DFT results

* amorphous In-Zn oxide (In:Zn = 1:1), Zn atom (bonded to 4 O at 1.92 to 2.04 Å), defect-free, quenched sample 7: LAK on r²SCAN geometries (remark: such values missed their lab check; a learned potential made the glass) ⁶⁷Zn quadrupole coupling constant (C_Q) 18.7 MHz
* a-Ga-Zn-O (cation ratio Ga:Zn = 1:1), Zn atom (bonded to 4 O; 3.92 Å from the defect) at an O vacancy (charge +2; the missing O was bonded to 1 Ga and 3 Zn; nearest metals Ga at 2.1 Å, Zn at 2.2 Å, Zn at 2.3 Å, Zn at 2.4 Å and Zn at 3.7 Å): r2SCAN meta-GGA (remark: such values missed their lab check; a learned potential made the glass) ⁶⁷Zn quadrupole coupling constant (C_Q) -10.3 MHz, quadrupolar asymmetry 0.44
* amorphous In-Zn oxide (In:Zn = 1:2), Zn atom (bonded to 4 O at 1.92 to 2.05 Å) (the lower in coupling of 2 such), defect-free, quenched sample 5: LAK on r²SCAN geometries (remark: such values missed their lab check; a learned potential made the glass) ⁶⁷Zn quadrupole coupling constant (C_Q) -24.2 MHz
* a-In–Ga–Zn–O with cation ratio In:Ga:Zn = 5:1:6, Zn atom (bonded to 4 O; 3.90 Å from the defect) at an O vacancy holding one H (charge -1; as H on metal; the missing O was bonded to 4 Zn; nearest metals Zn at 1.8 Å, Zn at 1.9 Å, Zn at 2.1 Å, Zn at 2.1 Å and Ga at 3.5 Å): LAK on r²SCAN geometries (remark: such values missed their lab check; a learned potential made the glass; it may ionize in a larger cell; metals trap two of the electrons, and in HSE06 such forms are almost never as stable as charge +1) ⁶⁷Zn quadrupole coupling constant (C_Q) 26.8 MHz
* amorphous In-Zn oxide (In:Zn = 1:5), Zn atom (bonded to 4 O; 3.86 Å from the defect) at interstitial H (charge -1; as a hydroxyl; nearest metals Zn at 2.4 Å, Zn at 2.4 Å, Zn at 2.5 Å, Zn at 2.6 Å and Zn at 2.6 Å): HSE06 on r²SCAN geometries (remark: such values missed their lab check; a learned potential made the glass; it may ionize in a larger cell; metals trap two of the electrons, and in HSE06 such forms are almost never as stable as charge +1; includes a lasting rearrangement of the glass) ⁶⁷Zn quadrupole coupling constant (C_Q) -16.7 MHz
* amorphous In-Ga-Zn oxide (In:Ga:Zn = 2:1:3), Zn atom (bonded to 4 O; 2.42 Å from the defect) at interstitial H (charge +1; as a hydroxyl; nearest metals Zn at 2.4 Å, Zn at 2.5 Å, Zn at 2.6 Å, Ga at 2.9 Å and Zn at 3.2 Å): HSE06 on r²SCAN geometries (remark: such values missed their lab check; a learned potential made the glass; includes a lasting rearrangement of the glass) ⁶⁷Zn quadrupole coupling constant (C_Q) -11.3 MHz
* amorphous Ga-Zn oxide (Ga:Zn = 1:5), Zn atom (bonded to 4 O at 1.92 to 2.00 Å), defect-free, quenched sample 5: r²SCAN with semicore states (remark: such values missed their lab check; a learned potential made the glass) ⁶⁷Zn quadrupole coupling constant (C_Q) -12.7 MHz
* amorphous In-Zn oxide (In:Zn = 1:3), Zn atom (bonded to 4 O at 1.94 to 2.07 Å) (the higher in coupling of 2 such), defect-free, quenched sample 5: LAK on r²SCAN geometries (remark: such values missed their lab check; a learned potential made the glass) ⁶⁷Zn quadrupole coupling constant (C_Q) 29.5 MHz